Simulation summary

Task: estimate the SCAN+rVV10 result for Ni6SiGe [R-3m] (2 + 2 superlattice).
Answer: computed band-gap energy 0.00 eV

Task: estimate the hybrid DFT (HSE06) result for Hf2CoSb [P21/m].
Answer: computed band-gap energy 0.00 eV